Simulation summary

When rhombohedral InAlN2 [No. 160] is calculated with PBEsol, the calculated density is 5.468 g/cc, the nearest-neighbor distance averaged over all atoms is 1.951 Å, the cell parameter a is 3.301 Å, the c lattice constant is 16.39 Å and the In-site bond length averaged over the 4 nearest neighbours is 2.117 Å.

We ran PBEsol on orthorhombic ScGaN2 [No. 74] and found that its calculated density is 5.722 g/cc, its nearest-neighbor distance averaged over all atoms is 2.146 Å, its cell parameter a is 6.209 Å, its b is 8.675 Å and its c lattice constant is 6.150 Å.

We ran r2SCAN on AuAgSn [R3m] and found that its calculated density is 11.34 g/cc, its nearest-neighbor distance averaged over all atoms is 2.849 Å, its cell parameter a is 3.291 Å, its c lattice constant is 19.84 Å and its Sn-site bond length averaged over the 12 nearest neighbours is 3.120 Å.

When monoclinic YLuSi2O7 [No. 5] is calculated with PBE, the calculated density is 4.955 g/cc, the nearest-neighbor distance averaged over all atoms is 1.758 Å, the cell parameter a is 6.873 Å, the b is 8.996 Å, the c lattice constant is 4.790 Å and the conventional-cell β is 102.1 °.